DFT results

PBE+U run on MgMn₈O₁₃ (R3̄, rhombohedral) finished: cell volume per atom = 11.3 Å^3/atom
AM05 run on lutetium orthoniobate (P2/c, monoclinic) finished: cell volume per atom = 11.7 Å^3/atom